DFT results

crystal, space group, system, method, remark, defect formation energy [eV]
Rb2LiLuCl6, Fm-3m, "neutral Lu vacancy, 40-atom cell, from the pure elements", HSE, doubtful: it includes the strain energy of another functional's geometry, 12.56